Simulation summary

* pyroxene-type BiGaO3, uniaxial strain ∥ [001]: -1.2%: r²SCAN+D4 (remark: without LO-TO splitting) highest Γ-point phonon frequency 746 cm⁻¹
* Sn6S2Se3Te (C2/m): PBEsol (remark: without LO-TO splitting) highest Γ-point phonon frequency 173 cm⁻¹
* rhombohedral Cs2SeN2 (#166): MACE-MPA-0 (machine-learned potential) (remark: doubtful: it relaxed to a cell whose proportions differ from the given one's by over 8%; without LO-TO splitting) highest Γ-point phonon frequency 2213 cm⁻¹
* hexagonal Na3Ca3P2Sb (#189), constrained to the Na3Sr3P2Sb lattice: r²SCAN (remark: without LO-TO splitting) highest Γ-point phonon frequency 219 cm⁻¹
* CuHgTlTe3 (Cm): r²SCAN (remark: without LO-TO splitting) highest Γ-point phonon frequency 165 cm⁻¹
* CuSn (P6/mmm): HSE03 (remark: without LO-TO splitting) highest Γ-point phonon frequency 189 cm⁻¹
* Ag2CuAsS4 (I-42m): r²SCAN (remark: without LO-TO splitting) highest Γ-point phonon frequency 352 cm⁻¹
* GaAl2N3 (I-4m2): PBEsol (remark: without LO-TO splitting) highest Γ-point phonon frequency 768 cm⁻¹
* Pb3Sn2S2Se3 (R3m): PBEsol (remark: without LO-TO splitting) highest Γ-point phonon frequency 219 cm⁻¹
* CuGaSe2 (P-4m2): r²SCAN (remark: without LO-TO splitting) highest Γ-point phonon frequency 261 cm⁻¹ [experiment: CuGaSe2 (chalcopyrite, I-42d): highest zone-centre phonon 273 cm⁻¹ (single crystal, E mode, Raman)]
* monoclinic ordered Sn0.25Ge0.75Se0.25Te0.75 (#6): r²SCAN+rVV10 (remark: without LO-TO splitting) highest Γ-point phonon frequency 215 cm⁻¹
* monoclinic SrGe2Br6 (#12): r²SCAN+rVV10 (remark: without LO-TO splitting) highest Γ-point phonon frequency 183 cm⁻¹
* trigonal BeZn5S6 (beryllium zinc sulfide) (#156): PBEsol (remark: without LO-TO splitting) highest Γ-point phonon frequency 585 cm⁻¹
* monoclinic CaGaAlSe2S2 (#4), (010) biaxial strain, ε = +0.8%: PBEsol (remark: without LO-TO splitting) highest Γ-point phonon frequency 439 cm⁻¹
* rhombohedral NaBiF6 (sodium bismuth fluoride) (#148): PBEsol (remark: without LO-TO splitting) highest Γ-point phonon frequency 543 cm⁻¹
* monoclinic ordered Rb0.5K0.5TlIn2Te2 (#12), constrained to the RbKTl2Au4Te4 lattice: r²SCAN (remark: without LO-TO splitting) highest Γ-point phonon frequency 158 cm⁻¹